DFT results

| crystal | symmetry | theory | cell volume per atom [Å³/atom] |
|---|---|---|---|
| MgCdAgCu | F222 | SevenNet-l3i5 (machine-learned potential) | 17 |
| HgZn2O3 | Fdd2 | PET-OMat-S (machine-learned potential) | 14 |
| Pt2CuIn4 | R-3m | MACE-MPA-0 (machine-learned potential) | 22 |
| SrYAu2Zn2 | C2/m | r2SCAN meta-GGA | 23 |